Computed values

We ran DFT-r2SCAN on the (11-1) surface of CuTaO3 (space group C2/m) and found that its surface energy is 0.79 J/m².

When the (131) surface plane of Ga4Na3KTe6 (space group C2/m, no. 12) is calculated with r²SCAN+rVV10, the surface energy is 0.37 J/m².

When the (211) surface plane of Ag3AsSe4 (space group I-42m, no. 121) is calculated with DFT-r2SCAN, the surface energy is 0.27 J/m².

When the (20-1) surface plane of Ga3ZnZr3 (space group C2/m, no. 12) is calculated with DFT-r2SCAN, the surface energy is 1.61 J/m².